Simulation summary

Task: estimate the DFT (PBEsol) result for ZrTi2Si2 (P4/mbm) (-3% uniaxial strain along [001]).
Answer: atomic volume 15.6 Å³ per atom

Task: estimate the r2SCAN meta-GGA result for Pb2Mg5S4Se3 (R3m).
Answer: volumetric mass density 3.947 g cm⁻³, average nearest-neighbor distance ⟨d_NN⟩ 2.570 Å, unit-cell edge length a 4.138 Å, lattice constant c 76.70 Å and avg. NN distance at the Pb site (4 neighbors) 2.878 Å